According to r²SCAN, La2Pd3AlSi4 (space group P-4m2) has an imaginary dielectric function ε$_2$ (interband only) at 0.5 eV of 48, an imaginary dielectric function ε$_2$ (interband only) at 0.75 eV of 28, an imaginary dielectric function ε$_2$ (interband only) at 1 eV of 19, an imaginary dielectric function ε$_2$ (interband only) at 1.25 eV of 17, an imaginary dielectric function ε$_2$ (interband only) at 1.5 eV of 19 and an imaginary dielectric function ε$_2$ (interband only) at 2 eV of 15.
At the r²SCAN level, Y3Ir2Zn (space group P4/mmm) shows an imaginary dielectric function ε$_2$ (interband only) at 3 eV of 9.7 and an imaginary dielectric function ε$_2$ (interband only) at 5 eV of 11.
According to r²SCAN, BaZr2As2O (space group P4/mmm) has an imaginary dielectric function ε$_2$ (interband only) at 3 eV of 9.7 and an imaginary dielectric function ε$_2$ (interband only) at 5 eV of 8.3.
According to r²SCAN, Ir$_4$Cu$_3$CaO$_{12}$ (space group Im-3) has an imaginary dielectric function ε$_2$ (interband only) at 3 eV of 6.9 and an imaginary dielectric function ε$_2$ (interband only) at 5 eV of 5.3.
According to r²SCAN, AlAu$_2$Ba$_2$ (space group C2/m) has an imaginary dielectric function ε$_2$ (interband only) at 0.5 eV of 52, an imaginary dielectric function ε$_2$ (interband only) at 0.75 eV of 41, an imaginary dielectric function ε$_2$ (interband only) at 1 eV of 30, an imaginary dielectric function ε$_2$ (interband only) at 1.25 eV of 24, an imaginary dielectric function ε$_2$ (interband only) at 1.5 eV of 20 and an imaginary dielectric function ε$_2$ (interband only) at 2 eV of 13.
According to r²SCAN, CuInS2 (space group P3m1) has an imaginary dielectric function ε$_2$ (interband only) at 0.5 eV of 4.8, an imaginary dielectric function ε$_2$ (interband only) at 0.75 eV of 2.3, an imaginary dielectric function ε$_2$ (interband only) at 1 eV of 1.8, an imaginary dielectric function ε$_2$ (interband only) at 1.25 eV of 2.1, an imaginary dielectric function ε$_2$ (interband only) at 1.5 eV of 2.1 and an imaginary dielectric function ε$_2$ (interband only) at 2 eV of 2.8.
According to r²SCAN, Pd4Au2Zn3 (space group C2/m) has an imaginary dielectric function ε$_2$ (interband only) at 3 eV of 8.4 and an imaginary dielectric function ε$_2$ (interband only) at 5 eV of 5.3.
At the r²SCAN level, CuPd$_{12}$Y$_4$ (space group Im-3m) shows an imaginary dielectric function ε$_2$ (interband only) at 3 eV of 19 and an imaginary dielectric function ε$_2$ (interband only) at 5 eV of 8.0.
According to r²SCAN, SrCaAl (space group Cmcm) has an imaginary dielectric function ε$_2$ (interband only) at 0.5 eV of 36, an imaginary dielectric function ε$_2$ (interband only) at 0.75 eV of 48, an imaginary dielectric function ε$_2$ (interband only) at 1 eV of 28, an imaginary dielectric function ε$_2$ (interband only) at 1.25 eV of 19, an imaginary dielectric function ε$_2$ (interband only) at 1.5 eV of 14 and an imaginary dielectric function ε$_2$ (interband only) at 2 eV of 9.2.
According to r²SCAN, ZrRuGa (space group P-62m) has an imaginary dielectric function ε$_2$ (interband only) at 0.5 eV of 8.6, an imaginary dielectric function ε$_2$ (interband only) at 0.75 eV of 12, an imaginary dielectric function ε$_2$ (interband only) at 1 eV of 27, an imaginary dielectric function ε$_2$ (interband only) at 1.25 eV of 34, an imaginary dielectric function ε$_2$ (interband only) at 1.5 eV of 30 and an imaginary dielectric function ε$_2$ (interband only) at 2 eV of 22.
At the r²SCAN level, Sn$_4$RuLi (space group I4/mcm) shows an imaginary dielectric function ε$_2$ (interband only) at 3 eV of 24 and an imaginary dielectric function ε$_2$ (interband only) at 5 eV of 10.
At the r²SCAN level, AuRh$_5$Sc$_6$ (space group Cmmm) shows an imaginary dielectric function ε$_2$ (interband only) at 0.5 eV of 103, an imaginary dielectric function ε$_2$ (interband only) at 0.75 eV of 38, an imaginary dielectric function ε$_2$ (interband only) at 1 eV of 23, an imaginary dielectric function ε$_2$ (interband only) at 1.25 eV of 15, an imaginary dielectric function ε$_2$ (interband only) at 1.5 eV of 12 and an imaginary dielectric function ε$_2$ (interband only) at 2 eV of 8.7.